compound & space group & case & theory & result \\
\hline
molybdenum sulfoselenide & C2/m, no. 12 & 2D form, 1 layer thick & PBE+D3(BJ) & ionization energy 5.54 eV \\
1T-TiSSe & - & 2D form, 1 layer thick & rVV10 & density of states at the Fermi level 0.267 states/eV per atom \\
Ga$_{3}$Al$_{5}$As$_{4}$Sb$_{4}$ & P3m1, no. 156 & Be-on-Al substitution (site 4 of 5), 6.67% Be-doped & GGA-PBEsol & lattice constant a 4.143 Å; lattice constant c 27.57 Å; mean distance from the doped site to its 4 nearest neighbours 2.341 Å; change in volume per atom -1.368 % \\
MoPt2-type VNi$_{2}$ & - & (100) surface, 6.3 Å thick film & DFT-LDA & work function 4.58 eV \\